DFT results

When GeNi5 [Cmme, No. 67] is calculated with DFT (r2SCAN), the bulk elastic modulus is 211 GPa. When AlCu2GaSe4 [I-4, No. 82] is calculated with DFT (r2SCAN), the bulk elastic modulus is 71 GPa.